Calculations on the reaction AlH(CH3)2* → Al(CH3)2* + H* on Al-terminated RuAl(100) precovered with 3.1 (Cp) per nm² (1.61 nm² cell) with optB88-vdW//rev-vdW-DF2 (remark: the same calculation in rev-vdW-DF2 missed its lab check on clean surfaces' barriers; an adsorbed state may be short-lived) yield a forward activation barrier from the adsorbed reactant of 1.05 eV and an activation barrier for the back reaction starting from separately adsorbed products of 1.05 eV. With optB88-vdW//rev-vdW-DF2, we obtain for the reaction NH3* → NH2* + H* on Al/Ni-terminated NiAl(110) precovered with 6.4 NH per nm² (0.94 nm² cell) (remark: the same calculation in rev-vdW-DF2 missed its lab check on clean surfaces' barriers; the surface itself rearranges) a forward activation barrier from the adsorbed reactant of 1.01 eV. With optB88-vdW//rev-vdW-DF2, we obtain for the reaction CoCp(CO)2* → CoCp(CO)* + CO* on Si-terminated CoSi2(111) precovered with 16.1 Si per nm² (1.49 nm² cell) (remark: the same calculation in rev-vdW-DF2 missed its lab check on clean surfaces' barriers) a forward activation barrier from the adsorbed reactant of 0.82 eV, an E$_{TS}$ − E(gas-phase reactant) of -0.14 eV and a difference in gas-referenced transition-state energy between the covered and clean surfaces (covered − clean) of 0.30 eV. With rev-vdW-DF2, we obtain for AlH$_2$Cl(ads) → AlHCl(ads) + H(ads) on Al-terminated Ni$_2$Al$_3$(10$\bar{1}$1) (remark: this method missed its lab check) a forward activation barrier from the adsorbed reactant of 0.46 eV and an E$_{TS}$ − E(gas-phase reactant) of -1.86 eV. Calculations on the surface reaction MoOCl$_4$_ad → MoOCl$_3$_ad + Cl_ad on Si-terminated MoSi$_2$(112) (tetragonal phase) in the presence of 5.6 coadsorbed I per nm² (lateral cell area: 1.24 nm²) with r2SCAN+rVV10//rev-vdW-DF2 (remark: the same calculation in rev-vdW-DF2 missed its lab check on clean surfaces' barriers; the surface itself rearranges; the layer rearranges into a higher form than its reference, and a lower one may exist; the search may have missed a lower arrangement of the layer) yield a forward activation barrier from the adsorbed reactant of 0.15 eV. With r2SCAN+rVV10//rev-vdW-DF2, we obtain for the surface reaction CH$_3$CH$_2$I_ads → CH$_3$CHI_ads + H_ads on Ru(0001) with 5.9 × 10¹⁴ cm⁻² of preadsorbed Cl (lateral cell area: 1.02 nm²) (remark: the same calculation in rev-vdW-DF2 missed its lab check on clean surfaces' barriers; the barrier may be too high, as the path starts above the reactants' lowest state) a forward activation barrier from the adsorbed reactant of 0.95 eV and an activation barrier for the back reaction starting from separately adsorbed products of 0.68 eV. With RPBE//rev-vdW-DF2, we obtain for the reaction Ir(EtCp)(CO)2* → Ir(CO)2* + (EtCp)* on Ir(111) precovered with 7.4 O per nm² (1.61 nm² cell) (remark: the reactant is unbound in this method, so this means little) a forward activation barrier from the adsorbed reactant of 0.53 eV. With rev-vdW-DF2, we obtain for Hf(NH$_3$)Br$_3$* → Hf(NH$_3$)Br$_2$* + Br* on Hf/N-terminated HfN(100) (remark: this method missed its lab check) a forward activation barrier from the adsorbed reactant of 0.32 eV. With optB88-vdW//rev-vdW-DF2, we obtain for the dissociation of adsorbed H$_2$O$_2$ into adsorbed OOH and H on N(CH$_3$)$_2$-precovered Mo(110) (4.5 N(CH$_3$)$_2$ per nm²) (lateral cell area: 1.12 nm²) (remark: the same calculation in rev-vdW-DF2 missed its lab check on clean surfaces' barriers; the path may rise further; only an estimate, as no saddle converged; further bonds break past the saddle) a forward activation barrier from the adsorbed reactant of 0.11 eV, an activation barrier for the back reaction starting from separately adsorbed products of 0.34 eV and an E$_{TS}$ − E(gas-phase reactant) of -0.29 eV. Calculations on the reaction MoN(PF3)3* → MoN(PF3)2* + PF3* on Mo/N-terminated β-Mo2N(001) with r2SCAN+rVV10//rev-vdW-DF2 (remark: the same calculation in rev-vdW-DF2 missed its lab check; the program warned about an electronic state) yield a forward activation barrier from the adsorbed reactant of 0.86 eV. With optB88-vdW//rev-vdW-DF2, we obtain for the reaction NiCp(NO)* → Ni(NO)* + (Cp)* on Ni/Si-terminated NiSi(111) precovered with 4.3 I per nm² (1.16 nm² cell) (remark: the same calculation in rev-vdW-DF2 missed its lab check on clean surfaces' barriers; the layer rearranges into a higher form than its reference, and a lower one may exist; the saddle has no imaginary mode on a rigid slab; DFT didn't follow the whole path; the saddle is mainly another motion than the bond's breaking; further bonds break past the saddle) a forward activation barrier from the adsorbed reactant of 1.68 eV. With r2SCAN+rVV10//rev-vdW-DF2, we obtain for scission of Al(C$_2$H$_5$)I$_2$* into AlI$_2$* and C$_2$H$_5$* on Al-terminated ZrAl$_3$ (110) in the D0₂₃ (ZrAl3-type) structure (remark: the same calculation in rev-vdW-DF2 missed its lab check; the saddle has no imaginary mode on a rigid slab) a forward activation barrier from the adsorbed reactant of 0.25 eV and an E$_{TS}$ − E(gas-phase reactant) of -2.03 eV.